r²SCAN predicts that Cs<sub>4</sub>BeGa<sub>3</sub>Ti<sub>3</sub>O<sub>16</sub>As (P1) has a shear modulus of 17 GPa and a Young's modulus of 45 GPa.
r²SCAN gives a neutral O vacancy in TiGeO4 (Cmmm) (remark: unsure) a change of the net moment by a vacancy of 0.00 μB.